DFT results

Formula & Space group & System & experimental value & Functional & Remark & Result \\
\hline
Mn3N & P6322 & - & - & optB88-vdW & not the ground state & density of states within about 0.2 eV of the Fermi level 1.293 states/eV per atom; spin polarisation near the Fermi level 16.40 %; largest spin moment on one atom 0.833 μB \\
NaO3 (sodium ozonide) & P2_1 & - & - & hybrid DFT (HSE06) & doubtful: it relaxed to a cell whose proportions differ from the given one's by over 8% & density of states within about 0.2 eV of the Fermi level 0.504 states/eV per atom \\
Ba2LaZrO6 & C2/m & - & - & r2SCAN+SOC & - & density of states within about 0.2 eV of the Fermi level 0.967 states/eV per atom \\
LaYRu2Co2B4 & C222 & +0.75% strain applied along the [100] axis & - & r2SCAN+SOC & - & density of states within about 0.2 eV of the Fermi level 0.243 states/eV per atom; energy relative to the unstrained cell 0.726 meV/atom; uniaxial stress, positive in tension 2.242 GPa \\
MgHfIr2 & Fm-3m & - & - & optB88-vdW & - & density of states within about 0.2 eV of the Fermi level 0.126 states/eV per atom \\
Hf2MoAg & P4/mmm & - & - & hybrid DFT (HSE06) & - & density of states within about 0.2 eV of the Fermi level 0.621 states/eV per atom; mean Fermi velocity 4.914 10⁵ m/s \\
LuRu2 & Fd-3m & - & - & hybrid DFT (HSE06) & - & density of states within about 0.2 eV of the Fermi level 0.576 states/eV per atom \\
Mo3Co3Al2 & R32 & at a pressure of 8 GPa & - & DFT (LDA) & - & density of states within about 0.2 eV of the Fermi level 0.855 states/eV per atom \\
MgHfGa2 & P4/mmm & - & - & DFT (LDA) & - & density of states within about 0.2 eV of the Fermi level 0.319 states/eV per atom; mean Fermi velocity 7.417 10⁵ m/s; shear modulus (Hill average) 65.33 GPa; Young's modulus (Hill average) 161.9 GPa; elastic constant C11 175.5 GPa; elastic constant C12 52.55 GPa \\
Fe3Ga & Immm & uniaxial [010] strain of +2%, laterally clamped & unstrained Fe3Ga (Fm-3m): ordered moment = 2.18 μB (for Fe, 298 K, site D) & DFT-PBEsol & - & density of states within about 0.2 eV of the Fermi level 0.737 states/eV per atom; mean Fermi velocity 3.042 10⁵ m/s; spin polarisation near the Fermi level -24.50 %; largest spin moment on one atom 2.306 μB; energy relative to the unstrained cell 3.895 meV/atom; uniaxial stress, positive in tension 5.495 GPa \\
Ta2TiB6 & P6/mmm & - & - & mBEEF & - & density of states within about 0.2 eV of the Fermi level 0.242 states/eV per atom \\
Au4Zn2Al & I4/mmm & - & - & DFT (r2SCAN) & - & density of states within about 0.2 eV of the Fermi level 0.275 states/eV per atom \\